Crystal, Symmetry, Method, Result
Au2 Mo1 Pd2, P-3m1, r²SCAN, modulus of the palladium nuclear quadrupole coupling e²Qq/h 77.2 MHz; highest nuclear quadrupole resonance frequency of palladium 23.2 MHz
Np2Ti2O5S2, I4/mmm, r²SCAN, modulus of the sulfur nuclear quadrupole coupling e²Qq/h 1.56 MHz; highest nuclear quadrupole resonance frequency of sulfur 0.779 MHz
SrMg5Pd2, Immm, r²SCAN, modulus of the palladium nuclear quadrupole coupling e²Qq/h 28.8 MHz; highest nuclear quadrupole resonance frequency of palladium 8.53 MHz
As2 Ce1 Mg1 Ni2, P-3m1, r²SCAN, modulus of the nickel nuclear quadrupole coupling e²Qq/h 13.2 MHz; highest nuclear quadrupole resonance frequency of nickel 6.60 MHz; electric field gradient Vzz at As 4.05 ×10²¹ V/m²; As quadrupolar asymmetry parameter ηQ 0.00; modulus of the arsenic nuclear quadrupole coupling e²Qq/h 30.5 MHz; highest nuclear quadrupole resonance frequency of arsenic 15.2 MHz
Cu2 Ge2 Yb1, I4/mmm, r²SCAN, modulus of the germanium nuclear quadrupole coupling e²Qq/h 26.1 MHz; highest nuclear quadrupole resonance frequency of germanium 4.34 MHz
Cs1 H4 K1 Mg1, Cmcm, r²SCAN, modulus of the potassium nuclear quadrupole coupling e²Qq/h 1.21 MHz; highest nuclear quadrupole resonance frequency of potassium 0.612 MHz; electric field gradient Vzz at Mg -1.57 ×10²¹ V/m²; Mg quadrupolar asymmetry parameter ηQ 0.00; modulus of the magnesium nuclear quadrupole coupling e²Qq/h 7.56 MHz; highest nuclear quadrupole resonance frequency of magnesium 2.27 MHz
Ac1 Ba3 In1 S6, R-3c, r²SCAN+rVV10, modulus of the sulfur nuclear quadrupole coupling e²Qq/h 9.67 MHz; highest nuclear quadrupole resonance frequency of sulfur 4.90 MHz
Ag2 Ca1 Pd1, Cmcm, r²SCAN, modulus of the palladium nuclear quadrupole coupling e²Qq/h 118 MHz; highest nuclear quadrupole resonance frequency of palladium 34.9 MHz; electric field gradient Vzz at Ag 1.88 ×10²¹ V/m²; Ag quadrupolar asymmetry parameter ηQ 0.95
CuCrO2, R-3m, r²SCAN+U, modulus of the chromium nuclear quadrupole coupling e²Qq/h 5.36 MHz; highest nuclear quadrupole resonance frequency of chromium 2.72 MHz; electric field gradient Vzz at O 2.71 ×10²¹ V/m²; O quadrupolar asymmetry parameter ηQ 0.07; modulus of the oxygen nuclear quadrupole coupling e²Qq/h 1.67 MHz; highest nuclear quadrupole resonance frequency of oxygen 0.502 MHz
Ba1 O6 Ta2, Pbam, r²SCAN, modulus of the tantalum nuclear quadrupole coupling e²Qq/h 1236 MHz; highest nuclear quadrupole resonance frequency of tantalum 250 MHz
Mg4 S1 Se2 Te1, P-4m2, r²SCAN+rVV10, modulus of the sulfur nuclear quadrupole coupling e²Qq/h 3.83 MHz; highest nuclear quadrupole resonance frequency of sulfur 1.92 MHz
Au2 Mg2 Sc1 Zn2, R-3m, r²SCAN, modulus of the magnesium nuclear quadrupole coupling e²Qq/h 2.20 MHz; highest nuclear quadrupole resonance frequency of magnesium 0.660 MHz; electric field gradient Vzz at Zn 8.12 ×10²¹ V/m²; Zn quadrupolar asymmetry parameter ηQ 0.00; modulus of the zinc nuclear quadrupole coupling e²Qq/h 23.9 MHz; highest nuclear quadrupole resonance frequency of zinc 7.18 MHz
Au9 Bi1 Ga2, P6/mmm, r²SCAN, modulus of the bismuth nuclear quadrupole coupling e²Qq/h 40.1 MHz; highest nuclear quadrupole resonance frequency of bismuth 6.68 MHz
Ni1 Si1 Ti4, P4/mcc, r²SCAN, modulus of the nickel nuclear quadrupole coupling e²Qq/h 3.89 MHz; highest nuclear quadrupole resonance frequency of nickel 1.94 MHz; electric field gradient Vzz at Si 3.78 ×10²¹ V/m²; Si quadrupolar asymmetry parameter ηQ 0.00
Br1 F2 Hg1 K1, P2_1/m, r²SCAN+rVV10, modulus of the bromine nuclear quadrupole coupling e²Qq/h 287 MHz; highest nuclear quadrupole resonance frequency of bromine 143 MHz
Ag3 Cl1 S1, P2_1, r²SCAN, modulus of the chlorine nuclear quadrupole coupling e²Qq/h 11.7 MHz; highest nuclear quadrupole resonance frequency of chlorine 6.23 MHz